HISS gives GeNi3Se4(100) surface (space group I-42m) (d_slab = 5.4 Å) (remark: doubtful: it includes the strain energy of another functional's geometry) an E_surf of 0.27 J/m2.
BEEF-vdW predicts that MgO3Zn2(010) surface (space group Cc) (d_slab = 4.8 Å) (remark: doubtful: it includes the strain energy of another functional's geometry) has an E_surf of 1.23 J/m2.
SevenNet-0 (machine-learned potential) predicts that AgAu2(001) surface (space group I4/mmm) (d_slab = 18.4 Å) has an E_surf of 0.69 J/m2.
r²SCAN predicts that CeClTe(100) surface (space group P4/nmm) (d_slab = 4.4 Å) (remark: doubtful: it includes the strain energy of another functional's geometry) has an E_surf of 0.22 J/m2.
HSE06 predicts that In3MgY4(100) surface (space group I4/mmm) (d_slab = 10.5 Å) (remark: doubtful: it includes the strain energy of another functional's geometry) has an E_surf of 0.99 J/m2.
N12 predicts that CuGe4La2Pt(010) surface (space group Amm2) (d_slab = 10.9 Å) (remark: doubtful: it includes the strain energy of another functional's geometry) has an E_surf of 1.19 J/m2.
PET-OMAD-S (machine-learned potential) gives GaSi2Y2(100) surface (space group Immm) (d_slab = 4.0 Å) an E_surf of 1.22 J/m2.
HSE06 predicts that CoHfSi2(001) surface (space group Cmcm) (d_slab = 7.8 Å) (remark: doubtful: it includes the strain energy of another functional's geometry) has an E_surf of 1.75 J/m2.
HSE12s predicts that AlMgY(10-10) surface (space group P-62m) (d_slab = 12.6 Å) (remark: doubtful: it includes the strain energy of another functional's geometry) has an E_surf of 1.44 J/m2.
SevenNet-0 (machine-learned potential) gives PdV5(110) surface (space group C2/m) (d_slab = 11.4 Å) an E_surf of 2.59 J/m2.
r2SCAN+SOC predicts that CaSr2Zn9(100) surface (space group C2/m) (d_slab = 9.0 Å) (remark: doubtful: it includes the strain energy of another functional's geometry) has an E_surf of 0.67 J/m2.
PBEsol predicts that Ni4Sc5Zn(110) surface (space group P4/mmm) (d_slab = 8.9 Å) has an E_surf of 1.43 J/m2.
PBEsol gives MoN3Y(110) surface (space group P21/m) (d_slab = 11.9 Å) an E_surf of 0.94 J/m2.
HSE06 gives BiGaGe2(110) surface (space group I-42d) (d_slab = 10.6 Å) (remark: doubtful: it includes the strain energy of another functional's geometry) an E_surf of 0.65 J/m2.
PBEsol gives CuTa5W4(110) surface (space group P4/mmm) (d_slab = 4.5 Å) an E_surf of 2.93 J/m2.
r²SCAN predicts that Ba3Cu2O6(101) surface (space group I4/mmm) (d_slab = 11.5 Å) (remark: doubtful: it includes the strain energy of another functional's geometry) has an E_surf of 0.72 J/m2.
PBEsol predicts that Ag2ScZn(001) surface (space group Cmcm) (d_slab = 6.9 Å) has an E_surf of 1.31 J/m2.
PBEsol predicts that the (110) surface of ScZrRuFe (space group F-43m) (6.7 Å film) has an E_surf of 2.24 J/m2.
r2SCAN+SOC predicts that RhRu2(10-11) surface (space group P-3m1) (d_slab = 9.2 Å) (remark: doubtful: it includes the strain energy of another functional's geometry) has an E_surf of 2.99 J/m2.
WC predicts that the (11-20) surface of CsAuF6 (space group R-3) (11.9 Å film) (remark: doubtful: it includes the strain energy of another functional's geometry) has an E_surf of 0.04 J/m2.
r²SCAN predicts that AgCo2Ir(11-20) surface (space group R-3m) (d_slab = 6.6 Å) has an E_surf of 1.86 J/m2.
r²SCAN gives CaScSe2(100) surface (space group P4/nmm) (d_slab = 4.0 Å) an E_surf of 0.80 J/m2.
PBEsol+D3(BJ) gives ε-In2S3(11-20) surface (d_slab = 9.9 Å) an E_surf of 0.87 J/m2.
PET-MAD-S 1.6 (machine-learned potential) predicts that AuCa5Zn4(110) surface (space group P4/mmm) (d_slab = 7.6 Å) has an E_surf of 0.74 J/m2.